{"compound": "a-Ge₄₉Sb₁₈Se₃₃", "method": "r²SCAN+rVV10", "remark": "a learned potential made the glass", "harmonic heat capacity (100 K) [J/(g K)]": 0.210, "harmonic heat capacity (150 K) [J/(g K)]": 0.250, "harmonic heat capacity (200 K) [J/(g K)]": 0.269, "harmonic heat capacity (250 K) [J/(g K)]": 0.279, "harmonic heat capacity (300 K) [J/(g K)]": 0.285, "harmonic heat capacity (400 K) [J/(g K)]": 0.290}
{"compound": "a-Zn₀.₆₇Ga₀.₂₆In₀.₀₇O₁.₁₆₅", "method": "r²SCAN+rVV10", "remark": "a learned potential made the glass", "density [g/cm³]": 5.467, "Young's modulus [GPa]": 87.867, "mean coordination of the cations": 4.282, "mean bond length [Å]": 1.970, "formation energy [eV/atom]": -1.682}
{"compound": "a-Ga₂₂Ge₂₅Te₅₃", "method": "r²SCAN+rVV10", "remark": "a learned potential made the glass; this method failed its lab check; its conductivities tend to be low", "Allen-Feldman thermal conductivity (100 K) [W/(m K)]": 0.151, "Allen-Feldman thermal conductivity (150 K) [W/(m K)]": 0.158, "Allen-Feldman thermal conductivity (200 K) [W/(m K)]": 0.162, "Allen-Feldman thermal conductivity (250 K) [W/(m K)]": 0.163, "Allen-Feldman thermal conductivity (400 K) [W/(m K)]": 0.165, "Allen-Feldman thermal conductivity (500 K) [W/(m K)]": 0.165}
{"compound": "Mo₁₉Ni₅₄Ti₂₇ metallic glass", "method": "r2SCAN", "remark": "a learned potential made the glass; not converged", "thermopower at 300 K [μV/K]": 1.4}